First-principles data

ordered Bi2S2.5Se0.5(010) (C2/m), thickness t = 6.1 Å
functional: MS1
calculated bandgap energy: 0.82 eV

ScZrN2(11-20) (R-3m), thickness t = 9.6 Å
functional: r2SCAN
calculated bandgap energy: 0.00 eV

PdGaAl (I4mm), Zn substituting for Ga, 1 of 9 replaced
functional: r2SCAN
near-Fermi-level density of states (DOS, window half-width ≈ 0.4 eV): 0.228 states/eV per atom

24R-silicon carbide (R3m), Cl substituting for C (site 3 of 8), 3.12% Cl substitution
functional: HSEsol
calculated HOMO-LUMO energy gap ΔEHL: 0.000 eV

CoNi6Ge4 (P3m1), neutral interstitial Ge, 33-site supercell, all Δμ = 0 relative to the elemental phases
functional: r²SCAN+rVV10
remark: doubtful: it includes the strain energy of another functional's geometry
energy of formation: 0.28 eV

manganese gallate (C2/m)
functional: SevenNet-l3i5 (machine-learned potential)
remark: not the ground state
softest optical mode frequency at q = 0 (negative if unstable): 65.51 1/cm

Sc6P2S3O (P-1), neutral Sc vacancy (next to 3 P and 3 S), 36-atom supercell
functional: r2SCAN
near-Fermi-level density of states (DOS, window half-width ≈ 0.4 eV): 0.358 states/eV per atom

SrCu2SiS4 (I-42m), (100) surface, 12.3 Å film
functional: HSE06
E_vac − E_CBM: 2.99 eV

YRe4Si2 (P42/mnm)
functional: PBEsol
near-Fermi-level density of states (DOS, window half-width ≈ 0.4 eV): 0.483 states/eV per atom

LiBa4Sb3O12 (Im-3m), Sr substituting for Ba, 1 of 8 replaced
functional: HSE06
calculated largest gap near EF: 3.543 eV
calculated HOMO-LUMO energy gap ΔEHL: 3.543 eV

AgInS2O8 (C2/m)
functional: PBEsol
electron effective mass: 0.49 m_e

ordered CdSnSe0.5STe0.5 (P4mm)
functional: r2SCAN
near-Fermi-level density of states (DOS, window half-width ≈ 0.4 eV): 0.131 states/eV per atom
mixing energy relative to Cd2Sn2Se3Te and Cd2Sn2S3Te in the P4mm structure: 8.447 meV per atom